| Crystal | Space group | Case | Method | Remark | Result |
|---|---|---|---|---|---|
| CoCp2 adsorbed on chlorinated rutile TiO2(110), with 2.6 terminal Cl and 2.6 bridging Cl per nm² | - | coverage 0.87 per nm², intact | r2SCAN+rVV10 | a self-trapped state could be lower; the gap nearly closes, so it's sensitive to the cell and method | net QTAIM charge of the adsorbate 0.90 e; vacuum-level change caused by the adsorbate -2.89 eV; unsigned net spin moment of the adsorbate by Hirshfeld population analysis 0.00 μ_B |
| MgZnO2 (space group 26, Pmc2₁) with an Sb concentration of 6.6×10²⁰ cm⁻³ on Mg sites (3.12% of them) | - | ordered alloy, periodic array of neutral dopants, at the undoped r2SCAN lattice, no spin-orbit coupling | TASK on r2SCAN geometries | the same calculation in HSE06 missed its lab check | calculated shift in band-gap energy when the undoped host is given as many electrons, balanced by a uniform positive background charge -0.048 eV; increase in the absorption threshold energy on adding the same number of electrons to the undoped host in jellium 0.652 eV; electron optical effective mass (undoped host, same electron concentration, jellium background) 0.456 m0; unscreened plasma frequency of the undoped host with the same number of electrons in a jellium background 1.41 eV |
| Th diffusion along the coherent interface of Ir(111) with Ru(0001) | - | matched at 1:1 surface cells, rotated by 0°, Ru strained by 0.5% and 0.5% | r2SCAN meta-GGA | this method missed its lab check; an idealized interface | activation enthalpy of diffusion in the [-101] direction, including any defect formation enthalpy 3.05 eV; activation enthalpy of diffusion in the [1-21] direction, including any defect formation enthalpy 3.05 eV; activation energy in the easiest direction minus the bulk value 0.05 eV; Qgb − Qv + E_seg (minimum over directions, E_seg < 0 for segregation) 0.06 eV |
| reaction CO* → C* + O* on Si-terminated HfSi(210) (axes b < c < a) | - | - | rev-vdW-DF2 | the surface itself rearranges | C–O distance in the transition state, breaking bond 1.73 angstrom; magnitude of the imaginary vibrational wavenumber at the saddle point, slab kept rigid 422 cm⁻¹; total net Bader charge of the adsorbed species in the TS geometry -2.66 e; zero-point energy correction to the forward activation energy -0.05 eV |
| OH-terminated α-cristobalite SiO2(101) bearing 4.9 single Si–OH groups per square nanometer | - | C atom (bonded to H, O and 2 C; one of 4 alike) of intact adsorbed Zr(OiPr)4, coverage 0.61 per nm² | PBEsol ΔSCF on r2SCAN+rVV10 geometries | its lab check passed, but had no case like this; at best metastable, as a reacted form is lower | BE(C 1s) relative to E_vac of the surface prior to adsorption (single-line experimental calibration) 291.38 eV |
| gaseous C2H3 | - | name: vinyl radical | G0W0@ωB97X-D3(BJ)//ωB97X-D3(BJ) | not checked against measurements | EB of occupied level 1 (numbered from the HOMO, degenerate levels grouped) 9.8 eV; EB of occupied level 2 (numbered from the HOMO, degenerate levels grouped) 10.8 eV; EB of occupied level 3 (numbered from the HOMO, degenerate levels grouped) 11.1 eV; EB of occupied level 4 (numbered from the HOMO, degenerate levels grouped) 14.9 eV; EB of occupied level 5 (numbered from the HOMO, degenerate levels grouped) 15.4 eV; EB of occupied level 6 (numbered from the HOMO, degenerate levels grouped) 15.8 eV |
| third transition state (TS3) in the aqueous cleavage of the Si-Ge bond of Si(GeH3)(OH)2-GeH3, a cluster model of SiGe, by F⁻ | - | 1 further explicit water, etchant at 1 mol/L, associative path; at this point: H transfer | B3LYP-D4/C-PCM | - | Si–Ge_LG distance (LG: leaving group) 4.098 angstrom; magnitude of the imaginary wavenumber 1400 cm⁻¹ |
| θ-Al2O3 | C2/m | Si on Al's site next to a vacancy of O, charge 0, spin 1/2, on the Al site with 4 O at a mean 1.77 Å and the O site with 3 Al at a mean 1.79 Å, about C1 symmetry, nucleus: O with 4 Al at 1.79 to 2.01 Å, 2.01 Å from the atom with the most spin | HSE06 hybrid DFT | - | Fermi contact hyperfine coupling a_iso of ¹⁷O -51.6 MHz; anisotropic ¹⁷O hyperfine coupling constant b (A∥ = a + 2b) -5.30 MHz; electric quadrupole interaction constant eQV_zz/h of O-17 -1.21 MHz; asymmetry parameter η 0.14; net spin within the atom's Voronoi cell 0.048 electrons; s-orbital spin population in the atom's PAW sphere 0.006 electrons |